DFT-LDA run on CsKNa3H5 in Cm, monoclinic finished: formation enthalpy = -0.1 eV atom⁻¹
OFR2 run on NbWPd2 in Pmmm, orthorhombic (remark: doubtful) finished: ⟨vF⟩ = 4.081 10⁵ m/s
r2SCAN meta-GGA run on Nb4Ni4SiGe3 in I4mm, tetragonal, +0.75% axial strain in the [110] direction finished: lowest optical-branch frequency at the BZ center (negative for an imaginary mode) = 106.9 cm^-1
r2SCAN meta-GGA run on LaZrPd2 in P4/mmm, tetragonal (remark: doubtful) finished: ⟨vF⟩ = 3.886 10⁵ m/s